Computed values

Q: What does r2SCAN+rVV10 give for one triplet O2 molecule in amorphous CaMgSi2O6 (at one cell's bottleneck, in a ring of 2 Ca, 4 Si and 6 O atoms, centred 1.47 Å from the nearest atom of the undisturbed glass, closest contact O to O 2.34 Å, at the transition state) (remark: a learned potential made the glass; bonds of the glass change; the search can miss sites where the gas takes an electron or reacts)?
A: The harmonic wavenumber ν̃ of the highest-frequency guest mode in a rigid glass matrix is 1480 1/cm, the ω_harm of the guest (2nd highest mode, fixed host) is 300 1/cm, the harmonic vibrational frequency of the guest's 3rd highest mode with the glass atoms frozen is 290 1/cm, the 4th highest harmonic frequency of the guest (host atoms fixed) is 160 1/cm and the 5th highest harmonic frequency of the guest (host atoms fixed) is 100 1/cm.

Q: What does r2SCAN+rVV10 give for one NH3 molecule in hydrogenated silicon-rich silicon nitride (SRN, a-SiN:H, H atomic fraction 13%) represented by Si52N56H16 (TS geometry at one supercell's bottleneck, centred 1.72 Å from the nearest atom of the empty host, with a closest N–Si contact of 1.77 Å) (remark: the glass is a bond-switching model; bonds of the glass change; for the intact gas, which may also react with the glass; the gas reacts beyond the saddle; a lower path may be missing)?
A: The harmonic wavenumber ν̃ of the highest-frequency guest mode in a rigid glass matrix is 3510 1/cm, the ω_harm of the guest (2nd highest mode, fixed host) is 3370 1/cm, the harmonic vibrational frequency of the guest's 3rd highest mode with the glass atoms frozen is 3270 1/cm, the 4th highest harmonic frequency of the guest (host atoms fixed) is 1530 1/cm, the 5th highest harmonic frequency of the guest (host atoms fixed) is 1480 1/cm and the 6th highest harmonic frequency of the guest (host atoms fixed) is 1310 1/cm.

Q: What does r2SCAN+rVV10 give for one Ne atom in GeSe2 glass (at one cell's bottleneck, in a ring of 10 Ge and 10 Se atoms, centred 2.53 Å from the nearest atom of the undisturbed glass, closest contact Ne to Se 2.77 Å, at the transition state) (remark: a learned potential made the glass; the top is approximate, as no saddle converged)?
A: The harmonic wavenumber ν̃ of the highest-frequency guest mode in a rigid glass matrix is 190 1/cm and the ω_harm of the guest (2nd highest mode, fixed host) is 140 1/cm.

Task: estimate the r2SCAN+rVV10 result for one HF molecule in GeO2 glass (TS geometry at one supercell's bottleneck, centred 1.33 Å from the nearest atom of the empty host, with a closest H–O contact of 1.31 Å) (remark: a learned potential made the glass; the gas reacts beyond the saddle; one of the path's saddles is unconfirmed, so the barrier may be too low).
Answer: harmonic wavenumber ν̃ of the highest-frequency guest mode in a rigid glass matrix 1980 1/cm, ω_harm of the guest (2nd highest mode, fixed host) 1210 1/cm, harmonic vibrational frequency of the guest's 3rd highest mode with the glass atoms frozen 1020 1/cm, 4th highest harmonic frequency of the guest (host atoms fixed) 450 1/cm and 5th highest harmonic frequency of the guest (host atoms fixed) 250 1/cm

Task: estimate the r2SCAN+rVV10 result for one H2 molecule in amorphous As2Se3 (at one cell's bottleneck, centred 2.39 Å from the nearest atom of the undisturbed glass, closest contact H to Se 2.46 Å, at the transition state) (remark: a learned potential made the glass; a lower path may be missing; the top is approximate, as no saddle converged).
Answer: harmonic wavenumber ν̃ of the highest-frequency guest mode in a rigid glass matrix 4260 1/cm, ω_harm of the guest (2nd highest mode, fixed host) 550 1/cm, harmonic vibrational frequency of the guest's 3rd highest mode with the glass atoms frozen 480 1/cm, 4th highest harmonic frequency of the guest (host atoms fixed) 310 1/cm and 5th highest harmonic frequency of the guest (host atoms fixed) 240 1/cm

Q: What does r2SCAN+rVV10 give for one H2O molecule in amorphous GeSe (at one cell's bottleneck, centred 1.98 Å from the nearest atom of the undisturbed glass, closest contact H to Se 2.06 Å, at the transition state) (remark: a learned potential made the glass; a lower path may be missing)?
A: The 7th highest harmonic frequency of the guest (host atoms fixed) is 310 1/cm and the 8th highest harmonic frequency of the guest (host atoms fixed) is 190 1/cm.